At the r²SCAN on r²SCAN+rVV10 geometries level, a surface Ni atom (bonded to 6 Si, and to Ru of the adsorbate; 1.3 Å below the adsorbate-free surface's top heavy atom) beside intact adsorbed Ru(EtCp)2 on bare NiSi(010), in the setting Pnma, whose b is the shortest axis (coverage 0.44 per nm²) (remark: the thin slab distorts; the surface is metastable, as it has a lower form; partly dissociated, with a bond stretched by over 18%) shows a Bader charge on Ni in the ground state of -0.42 e and a Bader charge of Ni with the core hole (hole charge included) of -0.04 e.